- clean Rh(111) surface, surface Rh atom (bonded to 9 Rh, and to C and Mg of the adsorbate; 0.2 Å above the adsorbate-free surface's top heavy atom) beside intact adsorbed MgCp2, coverage 1.01 per nm²: r²SCAN on r²SCAN+rVV10 geometries (remark: partly dissociated, with a bond stretched by over 18%; at best metastable, as a reacted form is lower) net Bader charge of the rhodium atom in the ground state -0.08 e, Bader charge on Rh in the core-hole state, including the charge of the hole -0.17 e
- COOH* dissociation to CO$_{2}$* + H* at the (321) surface of molybdenum: optB88-vdW//rev-vdW-DF2 (remark: not checked against measurements) ΔE of reaction with adsorbates at infinite separation -1.24 eV
- gas-phase reaction InF3 + H2S → InF2(SH) + HF: PBE0-D3(BJ) (remark: not checked against measurements; the saddle lies below the separated products; the reactants first form a complex; the barrier from the reactants' complex may be much higher) one-step activation enthalpy at 298 K relative to the separated reactants -65.6 kJ mol⁻¹, ΔS‡ (298 K, 1 bar), one step, relative to separated reactants -142 J/(mol K)
- Ga$_{2}$O$_{3}$ in the amorphous phase, O atom (bonded to 3 Ga; 3.62 Å from the defect) (the higher in shift of 2 such) at interstitial H (charge -1; as a hydroxyl; nearest metals Ga at 2.4 Å, Ga at 2.7 Å, Ga at 2.8 Å, Ga at 2.9 Å and Ga at 3.1 Å): r²SCAN (remark: not checked against measurements; a learned potential made the glass; metals trap two of the electrons, and in HSE06 such forms are almost never as stable as charge +1; without the cell's charged background, about 0.2 eV higher per unit of positive charge; with the core hole its sign may differ) initial-state O 1s core-level binding energy shift relative to the O average in the defect-free film 0.16 eV, initial-state contribution to the O 1s binding energy shift, referenced to the same atom with no defect present -0.05 eV
- the reaction Mo(NH2)(CO)4* → Mo(NH2)(CO)3* + CO* on Mo/N-terminated β-Mo2N(001): optB88-vdW//rev-vdW-DF2 (remark: the same calculation in rev-vdW-DF2 missed its lab check) barrier height from the adsorbed reactant to the transition state 0.13 eV
- wurtzite AlN with Ca on 18.8% of the cation sites and compensating vacancies on 6.25% of the N sites, stress-free, one quasi-random Al39Ca9N45 cell: LDA (remark: not checked against measurements) lattice constant a 3.219 Å, unit-cell edge c 4.930 Å
- amorphous InGaZnO4, O atom (bonded to 2 In and 1 Ga; 3.87 Å from the defect) at an O vacancy (charge 0; the missing O was bonded to 2 In and 1 Ga; nearest metals In at 1.9 Å, In at 1.9 Å, Ga at 3.0 Å, In at 3.1 Å and Ga at 3.5 Å): r²SCAN (remark: not checked against measurements; a learned potential made the glass; with the core hole its sign may differ) initial-state O 1s core-level binding energy shift relative to the O average in the defect-free film -0.05 eV, initial-state contribution to the O 1s binding energy shift, referenced to the same atom with no defect present 0.15 eV
- WF6 adsorbed on bare C54-TiSi2(001), coverage 0.64 per nm², reacted: split into WF4 (on Si and Ti), F (on Si and Ti) and F (on Ti), 2 W-F bonds opened: rev-vdW-DF2 (remark: not checked against measurements; the thin slab distorts; the surface is metastable, as it has a lower form; other products may be lower) adsorption energy with surface reaction, referenced to the gas-phase molecule (exothermic negative) -4.82 eV
- amorphous In-Zn mixed oxide with a molar In-to-Zn ratio of 1:1, O atom (bonded to 4 In at 2.13 to 2.43 Å), defect-free, quenched sample 4: HSE06 on r²SCAN geometries (remark: such values missed their lab check; a learned potential made the glass) C_Q(¹⁷O) -2.76 MHz
- polar orthorhombic (Pca21) Hf0.5Zr0.5O2 with Al on 12.5% of the cation sites and compensating vacancies on 3.12% of the O sites, stress-free, one quasi-random Hf14Zr14Al4O62 cell: HSE06 on r²SCAN+rVV10 geometries (remark: not checked against measurements; the polar phase is strongly distorted; a more distorted form of the stress-free polar phase is lower) calculated VBM–CBM gap (counting any defect levels) 4.94 eV
- bare W(110) vs. amorphous Si$_{3}$N$_{4}$, NH$_{2}$ and NH densities 4.3 and 4.3 nm⁻², initial uptake of TaCl5 with no inhibitor, precursor at 10 Pa: transition-state theory on r²SCAN+rVV10 (no better than guessing on published processes) (remark: this method missed its lab check on sticking probabilities; first steps on ideal surfaces, not a film's selectivity; one patch of a glass that a learned potential made; the slab has a lower form; this approach missed its lab check on selectivity; uptake on W(110) may be too high) log10 uptake rate on W(110) minus log10 uptake rate on Si$_{3}$N$_{4}$ at 250 °C 0.0, log10 uptake rate on W(110) minus log10 uptake rate on Si$_{3}$N$_{4}$ at 400 °C 0.0, log10 uptake rate on W(110) minus log10 uptake rate on Si$_{3}$N$_{4}$ at 550 °C 0.1
- rutile GeO$_{2}$ (space group P4$_{2}$/mnm, tetragonal), substitutional Mo impurity at the Ge site, in its lowest form at each charge: r²SCAN (remark: the supercell may bias an open shell's anisotropy; not checked against measurements) minimum principal component of the elastic dipole tensor, charge state +1, Fermi level at the valence band maximum (positive for expansion) 7.0 eV, elastic dipole P$_{mid}$ (intermediate eigenvalue, positive for outward expansion of the crystal), charge +1, E$_{F}$ = VBM 7.4 eV, P$_{1}$ in the +1 charge state for E$_{F}$ = E$_{v}$ (elastic dipole principal values ordered P$_{1}$ ≥ P$_{2}$ ≥ P$_{3}$, positive for dilatation of the crystal) 14.4 eV
- amorphous Ga-Zn mixed oxide with a molar Ga-to-Zn ratio of 2:1, O atom (bonded to 2 Ga and 2 Zn; 3.81 Å from the defect) at an O vacancy holding one H (charge +1; as H on metal; the missing O was bonded to 2 Ga and 2 Zn; nearest metals Ga at 1.8 Å, Zn at 2.1 Å, Ga at 2.4 Å, Zn at 2.6 Å and Ga at 3.4 Å): HSE06 on r²SCAN geometries (remark: such values missed their lab check; a learned potential made the glass) C_Q(¹⁷O) 2.56 MHz
- interstitial H in the Si$_{3}$N$_{4}$/Si(001) interface region, 1.6 Å into the Si from interface 2, bonded to 2 Si at charge +1, bonded to 1 Si at charge -1: HSE06 (remark: one site in one model; this method missed its lab check) (+1/-1) charge transition level above the Si VBM 1.10 eV, energy from the +1/-1 defect level up to the conduction band minimum of silicon 0.03 eV, +1/-1 CTL referenced to the VBM of amorphous Si$_{3}$N$_{4}$ 2.52 eV, separation between the amorphous Si$_{3}$N$_{4}$ conduction-band edge and the +1/-1 trap level, E$_{C}$ − E$_{t}$ 1.92 eV
- CH$_{3}$C(O)O* dissociation to CH$_{3}$CO* + O* at the (111) surface of copper: RPBE//rev-vdW-DF2 (remark: not checked against measurements) ΔE of reaction with adsorbates at infinite separation 1.85 eV
- the reaction Zr(N(CH3)2)2(Cp)* → Zr(N(CH3)2)2* + (Cp)* on Si-terminated ZrSi2(021) (axes c < a < b): r²SCAN+rVV10//rev-vdW-DF2 (remark: the same calculation in rev-vdW-DF2 missed its lab check; the saddle has no imaginary mode on a rigid slab; the barrier may be far too high, as the path may not begin at the reactant's lowest pose; DFT didn't follow the whole path) barrier height from the adsorbed reactant to the transition state 1.90 eV
- H_i defect in amorphous In-Ga-Zn oxide, cation ratio In:Ga:Zn = 10:1:1, 177-atom sample no. 5, Fermi level at the conduction band minimum, against ½H2: DD-PBE0 (remark: a learned potential made the glass; not checked against measurements) lowest defect formation energy over all sites, charge state +1 -1.48 eV, most-stable-site formation energy (charge -1, only hydridic H counted at -1) 0.70 eV
- AlN(0001) with 3/4 ML NH$_{2}$ and 1/4 ML NH$_{3}$ on the top-layer Al atoms, acetic acid adsorbed, 1.00 nm² cell, gas at 10 Pa: transition-state theory on rev-vdW-DF2//r²SCAN+rVV10 (remark: not checked against measurements; the polar slab has an unscreened field) log10 of the equilibrium site occupancy (fraction of sites) by the intact molecule at 250 °C, neglecting reactions -7.6
- NiAl (space group Pm-3m, cubic), N_Ni–O_Ni defect pair, with both N and O off-center,, CsCl type structure, 108-site supercell, 2.72 Å apart, on lattice sites 2.86 Å apart, sharing no host neighbours, N beside 1 Ni and 4 Al, O beside 4 Al: r²SCAN shortest oxygen-aluminum distance 1.92 Å, off-center displacement of O 1.42 Å
- quartz (SiO$_{2}$) (space group P3$_{2}$21, trigonal), substitutional C impurity at the O site paired with H in an interstitial position, charge 0, spin 1/2, about C1 symmetry, nucleus: O with 2 Si at 1.60 to 1.62 Å, 2.75 Å from the atom with the most spin: PBEsol on HSE06 geometries ¹⁷O isotropic hyperfine coupling constant -10.3 MHz, ¹⁷O anisotropic HFCC A$_{aniso}$ (A∥ = A$_{iso}$ + 2A_aniso) -3.92 MHz, nuclear quadrupole coupling constant of ¹⁷O -4.73 MHz, net spin within the atom's Voronoi cell 0.025 electrons
- 2H-MoS2 (space group P63/mmc), O on S's site next to P on S's site, 2H polytype, at the measured lattice, charge -1, atom: Mo with 1 O at 2.06 Å, 4 S at 2.39 to 2.42 Å and 1 P at 2.44 Å, 2.1 Å from the defect: r²SCAN ΔSCF (remark: such values missed their lab check, which had only other elements) Mo 3d BE shift vs. pristine crystal -0.48 eV, initial-state contribution to the Mo 3d core-level shift relative to the perfect crystal -0.48 eV, final-state contribution to the Mo 3d core-level shift relative to the perfect crystal 0.00 eV
- amorphous Ga-Zn mixed oxide with a molar Ga-to-Zn ratio of 1:1, O atom (bonded to 1 Ga and 3 Zn; 3.30 Å from the defect) at interstitial H (charge -1; as a hydroxyl; nearest metals Zn at 2.5 Å, Ga at 2.6 Å, Zn at 2.6 Å, Zn at 2.6 Å and Zn at 2.6 Å): r²SCAN (remark: such values missed their lab check; a learned potential made the glass; it may ionize in a larger cell; metals trap two of the electrons, and in HSE06 such forms are almost never as stable as charge +1; includes a lasting rearrangement of the glass) C_Q(¹⁷O) 3.06 MHz, asymmetry parameter of the nuclear quadrupole interaction 0.89
- gaseous IrCl4, name: iridium tetrachloride: ωB97M-V//ωB97X-D3(BJ) (remark: not checked against measurements) vertical ionisation energy (VIE) 11.04 eV, first adiabatic ionization energy 9.42 eV, vertical electron affinity (VEA) 4.65 eV, adiabatic electron affinity (EA_a) 4.83 eV, negative-ion vertical detachment energy 4.93 eV
- H_i defect in amorphous In-Ga oxide, cation ratio In:Ga = 1:2, charge -1, as a hydroxyl whose O is bonded to Ga at 1.88 Å, Ga at 1.88 Å, with the next O 1.82 Å from H: r²SCAN (remark: a learned potential made the glass; this method's wavenumbers just missed their lab check) O-H stretching mode frequency (harmonic) 3439 cm⁻¹, oxygen–hydrogen bond length 0.977 Å, net charge on H by Bader partitioning 0.61 e
- Ti$_{2}$Cd (space group I4/mmm, tetragonal), r2SCAN structure: GGA-PBEsol ⟨v$_{F}$⟩ 3.92 ×10⁵ m/s
- the CsCl-type IrAl(110) / Si-terminated fluorite NiSi2(111) junction, listed from the bottom up, strained by up to 1.6%, each crystal's close-packed rows turned from the last one's by 9°: r²SCAN (remark: an idealized interface) net areal charge density σ$_{Bader}$ of the lower IrAl -0.5 e/nm², net Bader charge per unit area of the upper NiSi$_{2}$ 0.5 e/nm²
- NH$_{2}$(ads) on Ru(10-11), 0.93 nm² cell: rev-vdW-DF2 work function at a coverage of 15.1 per nm² 3.50 eV, mean atoms-in-molecules (Bader) net charge per adsorbate at 15.1 per square nanometre -0.33 e
- an isolated pair of neutral Ca and Cr atoms, lowest electronic state found, relative to the separate atoms: scalar-relativistic MP2 (remark: not checked against measurements) interaction potential at an internuclear distance of 2.6 Å 0.116 eV
- gas-phase dissociative electron attachment e⁻ + NEtMe2 → CH3N(CH2)CH2CH3 + H⁻, parent molecule: ethyldimethylamine: B2GP-PLYP-D3(BJ)//ωB97X-D3(BJ) (remark: not checked against measurements) minimum energy thermochemically required for the reaction at 0 K 3.30 eV
- a-Si$_{3}$N$_{4}$ with an areal density of 4.3 per nm² for NH$_{2}$ and 4.3 per nm² for NH, reaction [CH3O3S]* + MoCl5 → Cl* + [CH3O3S]MoCl4 at a full inhibitor layer of methanesulfonic acid (bound by MeSO3H + NH2* → CH3SO3* + NH3; 3.4 per nm²), less one molecule per cell,, 1.16 nm² cell: HSE06-D3(BJ)//r²SCAN+rVV10 (remark: not checked against measurements; its edge-sharing tetrahedra may be unusually reactive; its electronic state is in doubt; one patch of a glass that a learned potential made; the slab has a lower form) reaction energy from the separated reactants to the adsorbed products -0.08 eV
- wurtzite Al$_{0.67}$Sc$_{0.33}$N alloyed with Ga at 16.7% of the cation sites, (0001) film at 0% biaxial strain, one quasi-random Al24Sc16Ga8N48 cell: LDA (remark: not checked against measurements) v$_{L}$ along c at constant D 8.05 km s⁻¹
- gas-phase conversion of SiH$_{2}$I$_{2}$ to SiHI$_{3}$ via protonolysis by HI with release of H$_{2}$: ωB97X-D3(BJ) reaction entropy ΔS$_{r}$ (298 K, 1 bar) -32.2 J/(mol K), vibrational zero-point term in Δ$_{r}$H -6.8 kJ mol⁻¹